VPd₁₄Al [#123], Vac_Pd× center (site 2 of 5), calculated in a cell of 32 atoms by r²SCAN -> mean outward displacement of first-shell atoms from the defect site -0.038 Å, maximum host-atom displacement 0.056 Å